With HSE06 + transition-state theory with r2SCAN prefactors, we obtain for V_O defect in amorphous In-Zn oxide, In/Zn = 1/3 (153-atom supercell, sample 1) (remark: a learned potential made the glass; not checked against measurements; corrected for the glass's own relaxation) an activation energy of diffusion for the defect in the +2 charge state, 100–400 °C of 1.44 eV and a common logarithm of the pre-exponential diffusion constant D₀ in cm² s⁻¹, charge state +2, 100 to 400 °C of -1.3.
With HSE06 (relaxed in HSE06) + transition-state theory with r2SCAN prefactors, we obtain for interstitial H in amorphous In-Si oxide (In:Si = 14:1) (mean over samples) (remark: a learned potential made the glass; the activation energy is too high, to judge by measurements on In-Ga-Zn oxides) an activation energy of diffusion for the defect in the +1 charge state, 100–400 °C of 1.21 eV.
Calculations on interstitial H in amorphous In-Ga-Sn oxide (In:Ga:Sn = 4:1:1) (mean over samples) with HISS + transition-state theory with r2SCAN prefactors (remark: a learned potential made the glass; the activation energy is too high, to judge by measurements on In-Ga-Zn oxides) yield an activation energy of diffusion for the defect in the +1 charge state, 100–400 °C of 1.43 eV.